According to PBEsol, a neutral Br vacancy in CsNiBr3 [P63/mmc] (30-atom cell, from the pure elements) has a formation energy of 1.66 eV.

According to LDA, monoclinic CoAlCl6 [C2, no. 5] has a theoretical smallest direct gap of 1.110 eV.

According to r2SCAN, tetragonal WTi3C4 [I4/mmm, no. 139] has a lattice constant a of 4.318 Å, a lattice constant c of 8.670 Å, a density of 7.715 g/cm³, a mean distance to the nearest neighbour of 2.158 Å and a shortest distance between two atoms of 2.156 Å.

According to PBEsol, a (10-11) slab of rhombohedral CaSn2Bi2 [R-3m, no. 166] (3.9 Å thick film) has a density of states within about 0.2 eV of the Fermi level of 0.620 states/eV per atom.

According to HSEsol, a (010) slab of monoclinic Au2Ag7Ga2 [C2/m, no. 12] (8.0 Å thick film) has a work function of 4.37 eV.

At the rev-vdW-DF2 level, tetragonal ZrTiPdIn [P4mm, no. 99] (remark: doubtful: it includes the strain energy of another functional's geometry) shows a formation energy of -0.40 eV per atom.

According to LDA, a (110) slab of monoclinic Ca2NbN3 [C2/c, no. 15] (10.8 Å thick film) has an electron affinity of 0.75 eV.

At the r2SCAN+SOC level, trigonal Ta4W2Mo3 [P-3m1, no. 164] shows a formation energy of -0.15 eV per atom.

According to LDA, the neutral point defect V_Ni in cubic TiPdNiAl [F-43m, no. 216] (32 atoms/cell) has a density of states within about 0.4 eV of the Fermi level of 0.794 states/eV per atom.

At the r2SCAN+rVV10 level, C substituting for O (next to 1 Al and 1 Si) in sillimanite (Al2SiO5) [Pnma] (1 in 20) shows a net spin moment of the cell of 2 μB and a largest spin moment on one atom of 0.827 μB.

According to r2SCAN, the (11-20) surface of ThCu2P2 [P-3m1] (4.0 Å film) has an electron affinity of 2.76 eV.

At the r2SCAN+D4 level, a neutral Hg vacancy in HgGa2S2Se2 [P1] (35-atom cell, from the pure elements) (remark: doubtful: it includes the strain energy of another functional's geometry) shows a formation energy of 2.47 eV.

At the PET-MAD-S 1.6 (machine-learned potential) level, a (10-11) slab of trigonal Mo2Al [P-3m1, no. 164] (6.6 Å thick film) shows a surface energy of 2.89 J/m².

At the PBEsol+D3(BJ) level, Rb substituting for Ba in BaMgB2O5 [C2] (1 in 6) (remark: doubtful: it includes the strain energy of another functional's geometry) shows a substitution energy of 5.02 eV.

According to PBEsol, the point defect Ga_Ge in hexagonal La10Ge3As3 [P-62m, no. 189] (1 of 6 replaced) has a substitution energy of 0.88 eV.

According to r2SCAN, the point defect Cd_Mg (site 2 of 3) in tetragonal Ba2Mg4InGa3 [P-4m2, no. 115] (1 of 16 replaced) has a lattice constant a of 4.784 Å, a lattice constant c of 11.74 Å, a mean distance from the doped site to its 4 nearest neighbours of 2.807 Å and a change in volume per atom of -0.311 %.

According to PBEsol, a (010) slab of orthorhombic Co4PdNi [Amm2, no. 38] (3.8 Å thick film) has a density of states within about 0.2 eV of the Fermi level of 1.231 states/eV per atom, a spin polarisation near the Fermi level of -72.84 % and a largest spin moment on one atom of 2.017 μB.

At the LAK level, the neutral point defect Pb_S in rhombohedral Pb2STe [R-3m, no. 166] (32 atoms/cell) shows a theoretical widest gap near the Fermi level of 0.428 eV and a theoretical gap between filled and empty levels of 0.000 eV.

According to PBEsol+SOC, the point defect Pt_Zn in orthorhombic zinc silicon nitride [Pna2_1, no. 33] (1 of 8 replaced) has a net spin moment of the cell of 1.903 μB, a largest spin moment on one atom of 0.967 μB and a largest orbital moment on one atom, in size of 0.403 μB.

According to HSEsol+SOC, a (11-20) slab of hexagonal Rb3OI [P6_3/mmc, no. 194] (15.4 Å thick film) has an electron affinity of 0.89 eV.

At the HSE12 level, monoclinic InAl3P3As [Pm, no. 6] shows an electron effective mass of 0.31 electron masses.

According to HSE06, a (10-10) slab of hexagonal NiWP2 [P6_3/mmc, no. 194] (5.7 Å thick film) has a density of states within about 0.2 eV of the Fermi level of 0.435 states/eV per atom.

At the TASK level, rhombohedral VB3 [R-3m, no. 166] shows a theoretical band gap of 0.00 eV.

According to AM05, the point defect Si_C (next to 6 Nb) in trigonal TaNb2MoC2 [P3m1, no. 156] (1 of 8 replaced) (remark: doubtful: it includes the strain energy of another functional's geometry) has a substitution energy of 3.39 eV.